Computed values

Crystal & Symmetry & Case & Method & Remark & Result \\
\hline
Si–N bond cleavage in Si(NH2)2(OH)-N(SiH3)2 (silicon nitride cluster model) via acid hydrolysis with aqueous H3O⁺ & - & 3 extra explicit H2O, [etchant] = 1 M, associative pathway & ωB97M-V/SMD//B3LYP-D4 & this method missed its lab check; probably overstates the barrier, as another protonated group would leave first; ωB97M-V's Si-N barriers are far below those from measured etch rates & gas-phase electronic component of the free-energy barrier at 25 °C 100.1 kJ/mol; solvation contribution to the Gibbs free energy of activation (implicit solvent, 25 °C) -28.5 kJ/mol; ΔZPE term of the free-energy barrier ΔG‡ at 25 °C -7.9 kJ/mol; thermal enthalpy correction to ΔG‡ (excluding ZPE) at 25 °C -7.7 kJ/mol; entropy term (-TΔS) of the free energy barrier at 25 °C 17.5 kJ/mol \\
m-ZrO2(-111) hydroxylated with 4.5 bridging OH nm⁻² & - & H2 adsorbed on a full inhibitor layer of (dimethylamino)trimethylsilane (bound by SiMe3(NMe2) + H* → SiC3H9* + C2H7N; 3.0 per nm²), slab cell with a surface area of 1.33 nm² & transition-state theory on r²SCAN+rVV10 & this method missed its lab check on layers' densities and losses & log10 A (s⁻¹), molecular desorption, 250 °C 10.9; log10 of the rate coefficient for molecular desorption in s⁻¹ at 150 °C 11.6; log10 of the rate coefficient for molecular desorption in s⁻¹ at 250 °C 11.5; log10 of the rate coefficient for molecular desorption in s⁻¹ at 350 °C 11.3; log10 of the rate coefficient for molecular desorption in s⁻¹ at 450 °C 11.3 \\
the gas-phase protolysis Ir(Me-amd)(CO)2 + N2H4 → Ir(NH2NH)(CO)2 + HMe-amd & - & HMe-amd: N,N'-dimethylacetamidine, Me-amd: N,N'-dimethylacetamidinate & ωB97M-V//ωB97X-D3(BJ) & - & κ_Eck at 100 °C for the highest-lying TS 1; κ_Eck at 200 °C for the highest-lying TS 1; κ_Eck at 300 °C for the highest-lying TS 1; κ_Eck at 400 °C for the highest-lying TS 1 \\
Cu & Fm-3m, cubic & Rh_Cu + O_i defect complex, periodic simulation cell of 108 sites & PBEsol on rescaled r²SCAN geometries & not checked against measurements & binding energy of the lowest-energy configuration found (positive = attractive) -0.008 eV \\